Calculated properties

transition-state theory on PBEsol with r2SCAN+rVV10's prefactor run on Pt (isolated adatom) on HfO2 (monoclinic, bare (-111) face) (remark: the same calculation in r2SCAN+rVV10 missed its lab check on barriers; the adatom is metastable, as it's lower once it enters or rearranges the surface) finished: adatom hop rate per path along the easy diffusion direction at 25 °C = 2.3e-06 s⁻¹, adatom hop rate per path along the easy diffusion direction at 100 °C = 0.012 s⁻¹, adatom hop rate per path along the easy diffusion direction at 250 °C = 210 s⁻¹, adatom hop rate per path along the easy diffusion direction at 400 °C = 47000 s⁻¹
transition-state theory on RPBE with r2SCAN+rVV10's prefactor run on isolated Ta adatom on W(110) under 3% biaxial tensile strain (remark: not checked against measurements) finished: adatom hop rate per path along the easy diffusion direction at 25 °C = 0.13 s⁻¹, adatom hop rate per path along the easy diffusion direction at 100 °C = 55 s⁻¹, adatom hop rate per path along the easy diffusion direction at 250 °C = 54000 s⁻¹, adatom hop rate per path along the easy diffusion direction at 400 °C = 2.4e+06 s⁻¹
transition-state theory on PBEsol run on Co on Ir(111)-supported pseudomorphic bilayer Rh (one adatom) (remark: not checked against measurements; the added element's arrangement is assumed) finished: adatom hop rate per path along the easy diffusion direction at 25 °C = 4.7e+07 s⁻¹, adatom hop rate per path along the easy diffusion direction at 100 °C = 4.4e+08 s⁻¹, adatom hop rate per path along the easy diffusion direction at 250 °C = 5.8e+09 s⁻¹, adatom hop rate per path along the easy diffusion direction at 400 °C = 2.4e+10 s⁻¹
transition-state theory on RPBE with r2SCAN+rVV10's prefactor run on single sulfur adatom on a bare ZrN(100) surface (remark: the same calculation in r2SCAN+rVV10 missed its lab check on barriers; the program warned about an electronic state) finished: adatom hop rate per path along the easy diffusion direction at 25 °C = 6.6e+10 s⁻¹, adatom hop rate per path along the easy diffusion direction at 100 °C = 1.6e+11 s⁻¹
transition-state theory on PBEsol with r2SCAN+rVV10's prefactor run on individual Mg atom on the (110) surface of Cu (remark: the same calculation in r2SCAN+rVV10 missed its lab check on barriers) finished: adatom hop rate per path along the easy diffusion direction at 25 °C = 1.3e+10 s⁻¹, adatom hop rate per path along the easy diffusion direction at 100 °C = 3.9e+10 s⁻¹, adatom hop rate per path along the easy diffusion direction at 250 °C = 1.3e+11 s⁻¹
transition-state theory on rev-vdW-DF2 run on single carbon adatom on a bare NiAl(110) surface (remark: the same calculation in r2SCAN+rVV10 missed its lab check on barriers; the prefactor is assumed, and may be tenfold off) finished: adatom hop rate per path along the easy diffusion direction at 25 °C = 5.4e-17 s⁻¹, adatom hop rate per path along the easy diffusion direction at 100 °C = 4.7e-11 s⁻¹, adatom hop rate per path along the easy diffusion direction at 250 °C = 0.00030 s⁻¹, adatom hop rate per path along the easy diffusion direction at 400 °C = 1.9 s⁻¹
transition-state theory on RPBE with r2SCAN+rVV10's prefactor run on a single Ge adatom on Zn(0001) (remark: the same calculation in r2SCAN+rVV10 missed its lab check on barriers) finished: adatom hop rate per path along the easy diffusion direction at 25 °C = 1.1e+11 s⁻¹
transition-state theory on RPBE with r2SCAN+rVV10's prefactor run on individual Mg atom on the (100) surface of Ag (remark: the same calculation in r2SCAN+rVV10 missed its lab check on barriers) finished: adatom hop rate per path along the easy diffusion direction at 25 °C = 7.1e+06 s⁻¹, adatom hop rate per path along the easy diffusion direction at 100 °C = 1.1e+08 s⁻¹, adatom hop rate per path along the easy diffusion direction at 250 °C = 2.3e+09 s⁻¹, adatom hop rate per path along the easy diffusion direction at 400 °C = 1.3e+10 s⁻¹
transition-state theory on r2SCAN+rVV10 run on isolated Co adatom on monolayer WS2 under 3% biaxial tensile strain (remark: this method missed its lab check on barriers) finished: adatom hop rate per path along the easy diffusion direction at 25 °C = 0.45 s⁻¹, adatom hop rate per path along the easy diffusion direction at 100 °C = 180 s⁻¹, adatom hop rate per path along the easy diffusion direction at 250 °C = 170000 s⁻¹, adatom hop rate per path along the easy diffusion direction at 400 °C = 7.7e+06 s⁻¹
transition-state theory on PBEsol with r2SCAN+rVV10's prefactor run on lone Cu adatom on the Zr-alloyed Al(111) surface, with Zr in 25% of top-layer sites (remark: not checked against measurements; the adatom is metastable, as it's lower once it enters or rearranges the surface; the added element's arrangement is assumed) finished: adatom hop rate per path along the easy diffusion direction at 25 °C = 7.8e+10 s⁻¹, adatom hop rate per path along the easy diffusion direction at 100 °C = 1.7e+11 s⁻¹
transition-state theory on r2SCAN+rVV10 run on a single V adatom on Pt(111) (remark: this method missed its lab check on barriers; functionals disagree on its spin) finished: adatom hop rate per path along the easy diffusion direction at 25 °C = 8.3e+08 s⁻¹, adatom hop rate per path along the easy diffusion direction at 100 °C = 4.3e+09 s⁻¹, adatom hop rate per path along the easy diffusion direction at 250 °C = 2.9e+10 s⁻¹, adatom hop rate per path along the easy diffusion direction at 400 °C = 8.2e+10 s⁻¹
transition-state theory on r2SCAN+rVV10 with RPBE's prefactor run on individual V atom on the (100) surface of Ni (remark: this method missed its lab check on barriers; functionals disagree on its spin) finished: adatom hop rate per path along the easy diffusion direction at 25 °C = 1800 s⁻¹, adatom hop rate per path along the easy diffusion direction at 100 °C = 140000 s⁻¹, adatom hop rate per path along the easy diffusion direction at 250 °C = 1.8e+07 s⁻¹, adatom hop rate per path along the easy diffusion direction at 400 °C = 2.8e+08 s⁻¹
transition-state theory on r2SCAN+rVV10 run on single bismuth adatom on a bare TiC(100) surface (remark: this method missed its lab check on barriers) finished: adatom hop rate per path along the easy diffusion direction at 25 °C = 4.6e+08 s⁻¹, adatom hop rate per path along the easy diffusion direction at 100 °C = 2.5e+09 s⁻¹, adatom hop rate per path along the easy diffusion direction at 250 °C = 1.7e+10 s⁻¹, adatom hop rate per path along the easy diffusion direction at 400 °C = 5.1e+10 s⁻¹
transition-state theory on PBEsol with r2SCAN+rVV10's prefactor run on individual Au atom on the (0001) surface of Os (remark: the same calculation in r2SCAN+rVV10 missed its lab check on barriers; only a scale, as the barrier is under 3 kT) finished: adatom hop rate per path along the easy diffusion direction at 400 °C = 1e+11 s⁻¹
transition-state theory on RPBE run on single Co adatom on 2 ML pseudomorphic Ni/Co(0001) (remark: not checked against measurements; the added element's arrangement is assumed) finished: adatom hop rate per path along the easy diffusion direction at 25 °C = 6.6e+10 s⁻¹
transition-state theory on RPBE with r2SCAN+rVV10's prefactor run on a single V adatom on Ta(110) (remark: the same calculation in r2SCAN+rVV10 missed its lab check on barriers) finished: adatom hop rate per path along the easy diffusion direction at 25 °C = 6.2e+06 s⁻¹, adatom hop rate per path along the easy diffusion direction at 100 °C = 8e+07 s⁻¹, adatom hop rate per path along the easy diffusion direction at 250 °C = 1.5e+09 s⁻¹, adatom hop rate per path along the easy diffusion direction at 400 °C = 7.5e+09 s⁻¹
transition-state theory on rev-vdW-DF2 with r2SCAN+rVV10's prefactor run on one zinc atom adsorbed on a 1T-phase ZrS2 monolayer (remark: the same calculation in r2SCAN+rVV10 missed its lab check on barriers; only a scale, as the barrier is under 3 kT) finished: adatom hop rate per path along the easy diffusion direction at 25 °C = 1.2e+12 s⁻¹, adatom hop rate per path along the easy diffusion direction at 100 °C = 1.8e+12 s⁻¹, adatom hop rate per path along the easy diffusion direction at 250 °C = 2.8e+12 s⁻¹, adatom hop rate per path along the easy diffusion direction at 400 °C = 3.7e+12 s⁻¹
transition-state theory on RPBE with PBEsol's prefactor run on isolated Ti adatom on Rh(111) under 3% biaxial compressive strain (remark: not checked against measurements) finished: adatom hop rate per path along the easy diffusion direction at 25 °C = 2.1e+08 s⁻¹, adatom hop rate per path along the easy diffusion direction at 100 °C = 1.4e+09 s⁻¹, adatom hop rate per path along the easy diffusion direction at 250 °C = 1.3e+10 s⁻¹, adatom hop rate per path along the easy diffusion direction at 400 °C = 4.2e+10 s⁻¹
transition-state theory on RPBE with rev-vdW-DF2's prefactor run on a single Mg adatom on bare cubic TaN(100), distorted (remark: the same calculation in r2SCAN+rVV10 missed its lab check on barriers; a soft, vacancy-free slab, unlike the real crystal) finished: adatom hop rate per path along the easy diffusion direction at 25 °C = 7.1e+07 s⁻¹, adatom hop rate per path along the easy diffusion direction at 100 °C = 6.3e+08 s⁻¹, adatom hop rate per path along the easy diffusion direction at 250 °C = 7.7e+09 s⁻¹, adatom hop rate per path along the easy diffusion direction at 400 °C = 3.1e+10 s⁻¹
transition-state theory on PBEsol with r2SCAN+rVV10's prefactor run on single Mg adatom on the bare wurtzite ZnO(10-10) surface (remark: the same calculation in r2SCAN+rVV10 missed its lab check on barriers; the adatom is metastable, as it's lower once it enters or rearranges the surface) finished: adatom hop rate per path along the easy diffusion direction at 25 °C = 6.5e+07 s⁻¹, adatom hop rate per path along the easy diffusion direction at 100 °C = 6.4e+08 s⁻¹, adatom hop rate per path along the easy diffusion direction at 250 °C = 8.7e+09 s⁻¹, adatom hop rate per path along the easy diffusion direction at 400 °C = 3.7e+10 s⁻¹
transition-state theory on RPBE with r2SCAN+rVV10's prefactor run on individual N atom on the (100) surface of Nb (remark: the same calculation in r2SCAN+rVV10 missed its lab check on barriers) finished: adatom hop rate per path along the easy diffusion direction at 25 °C = 3.2e-14 s⁻¹, adatom hop rate per path along the easy diffusion direction at 100 °C = 7e-09 s⁻¹, adatom hop rate per path along the easy diffusion direction at 250 °C = 0.0085 s⁻¹, adatom hop rate per path along the easy diffusion direction at 400 °C = 20 s⁻¹
transition-state theory on PBEsol run on a single Hf adatom on Ru(10-10) (remark: the same calculation in r2SCAN+rVV10 missed its lab check on barriers; the search for paths was incomplete; only a scale, as the barrier is under 3 kT) finished: adatom hop rate per path along the easy diffusion direction at 25 °C = 1e+11 s⁻¹, adatom hop rate per path along the easy diffusion direction at 100 °C = 1.8e+11 s⁻¹, adatom hop rate per path along the easy diffusion direction at 250 °C = 3.4e+11 s⁻¹, adatom hop rate per path along the easy diffusion direction at 400 °C = 4.8e+11 s⁻¹
transition-state theory on PBEsol with r2SCAN+rVV10's prefactor run on individual Pd atom on the (0001) surface of Mg (remark: the same calculation in r2SCAN+rVV10 missed its lab check on barriers) finished: adatom hop rate per path along the easy diffusion direction at 25 °C = 2.3e+10 s⁻¹, adatom hop rate per path along the easy diffusion direction at 100 °C = 5.6e+10 s⁻¹
transition-state theory on PBEsol with r2SCAN+rVV10's prefactor run on individual Sn atom on the (111) surface of Au (remark: the same calculation in r2SCAN+rVV10 missed its lab check on barriers; only a scale, as the barrier is under 3 kT) finished: adatom hop rate per path along the easy diffusion direction at 250 °C = 1.1e+11 s⁻¹, adatom hop rate per path along the easy diffusion direction at 400 °C = 2.1e+11 s⁻¹
transition-state theory on rev-vdW-DF2 with r2SCAN+rVV10's prefactor run on a single P adatom on monolayer MoSe2 (remark: the same calculation in r2SCAN+rVV10 missed its lab check on barriers) finished: adatom hop rate per path along the easy diffusion direction at 25 °C = 1.2e+06 s⁻¹, adatom hop rate per path along the easy diffusion direction at 100 °C = 2e+07 s⁻¹, adatom hop rate per path along the easy diffusion direction at 250 °C = 4.7e+08 s⁻¹, adatom hop rate per path along the easy diffusion direction at 400 °C = 2.7e+09 s⁻¹
transition-state theory on PBEsol run on single Zn adatom on α-quartz SiO2(0001) with 9.7 geminal silanols per nm² (remark: the same calculation in r2SCAN+rVV10 missed its lab check on barriers; the adatom is only metastable, as it can react with the surface; the search for paths was incomplete; a saddle lies slightly off the traced path; the prefactor is assumed, and may be tenfold off; only a scale, as the barrier is under 3 kT) finished: adatom hop rate per path along the easy diffusion direction at 25 °C = 2.5e+12 s⁻¹, adatom hop rate per path along the easy diffusion direction at 100 °C = 3.8e+12 s⁻¹, adatom hop rate per path along the easy diffusion direction at 250 °C = 6.5e+12 s⁻¹, adatom hop rate per path along the easy diffusion direction at 400 °C = 9.4e+12 s⁻¹
transition-state theory on r2SCAN+rVV10 with PBEsol's prefactor run on a single W adatom on Zr(0001) (remark: this method missed its lab check on barriers; functionals disagree on its spin; the slab's magnetism may be an artefact) finished: adatom hop rate per path along the easy diffusion direction at 25 °C = 1.3e+08 s⁻¹, adatom hop rate per path along the easy diffusion direction at 100 °C = 8.7e+08 s⁻¹, adatom hop rate per path along the easy diffusion direction at 250 °C = 7.7e+09 s⁻¹, adatom hop rate per path along the easy diffusion direction at 400 °C = 2.6e+10 s⁻¹
transition-state theory on r2SCAN+rVV10 run on lone Co adatom on the Ir-alloyed Mo(110) surface, with Ir in 25% of top-layer sites (remark: not checked against measurements; the added element's arrangement is assumed) finished: adatom hop rate per path along the easy diffusion direction at 25 °C = 8.0 s⁻¹, adatom hop rate per path along the easy diffusion direction at 100 °C = 1900 s⁻¹, adatom hop rate per path along the easy diffusion direction at 250 °C = 960000 s⁻¹, adatom hop rate per path along the easy diffusion direction at 400 °C = 3e+07 s⁻¹
transition-state theory on PBEsol with r2SCAN+rVV10's prefactor run on single niobium adatom on the clean (100) surface of silicon with a p(2×2) buckled-dimer reconstruction (remark: the same calculation in r2SCAN+rVV10 missed its lab check on barriers; assumes that the spin changes freely along the path) finished: adatom hop rate per path along the easy diffusion direction at 25 °C = 6.1e-25 s⁻¹, adatom hop rate per path along the easy diffusion direction at 100 °C = 1.8e-17 s⁻¹, adatom hop rate per path along the easy diffusion direction at 250 °C = 5.6e-09 s⁻¹, adatom hop rate per path along the easy diffusion direction at 400 °C = 0.00029 s⁻¹
transition-state theory on r2SCAN+rVV10 run on Cr/NiSi(010) (single adatom, clean surface, Pnma setting with b shortest) (remark: this method missed its lab check on barriers; the adatom is metastable, as it's lower once it enters or rearranges the surface; the thin slab distorts; the surface is metastable, as it has a lower form) finished: adatom hop rate per path along the easy diffusion direction at 25 °C = 0.0074 s⁻¹, adatom hop rate per path along the easy diffusion direction at 100 °C = 7.3 s⁻¹, adatom hop rate per path along the easy diffusion direction at 250 °C = 19000 s⁻¹, adatom hop rate per path along the easy diffusion direction at 400 °C = 1.5e+06 s⁻¹
transition-state theory on HSE06//r2SCAN+rVV10 with r2SCAN+rVV10's prefactor run on one lead atom adsorbed on a 1T-phase PtS2 monolayer (remark: the same calculation in r2SCAN+rVV10 missed its lab check on barriers; the program warned about an electronic state; may depend on the cell and k-mesh; assumes that the spin changes freely along the path) finished: adatom hop rate per path along the easy diffusion direction at 25 °C = 2e+09 s⁻¹, adatom hop rate per path along the easy diffusion direction at 100 °C = 7.8e+09 s⁻¹, adatom hop rate per path along the easy diffusion direction at 250 °C = 3.7e+10 s⁻¹
transition-state theory on HSE06//r2SCAN+rVV10 with r2SCAN+rVV10's prefactor run on a single Na adatom on bare MgO(100) (remark: the same calculation in r2SCAN+rVV10 missed its lab check on barriers; only a scale, as the barrier is under 3 kT) finished: adatom hop rate per path along the easy diffusion direction at 250 °C = 3.6e+11 s⁻¹, adatom hop rate per path along the easy diffusion direction at 400 °C = 6.6e+11 s⁻¹